crystal & space group & case & functional & remark & result \\
\hline
monoclinic HfO2 & P21/c & interstitial Ta, net spin 0 μB at charge +5 and 1 μB at charge +4 & HISS & the same atoms are lower as another defect; an unsure charge correction; the host also self-traps holes; such values missed their lab check & vertical PL energy, valence band hole captured by the defect at q = +4 1.68 eV; E_opt (vertical), hole photoionization to the valence band from charge +5 3.71 eV \\
β-Si₃N₄ & No. 176 & Rhᵢ, total magnetization (μB): 1 for q = 0, 0 for q = -1 & DD-r2SCAN & such values missed their lab check & vertical transition energy for radiative electron capture, initial charge state 0 1.02 eV; vertical defect-to-conduction-band transition energy, initial charge -1 3.36 eV; vertical PL energy, valence band hole captured by the defect at q = -1 3.59 eV; E_opt (vertical), hole photoionization to the valence band from charge 0 5.93 eV \\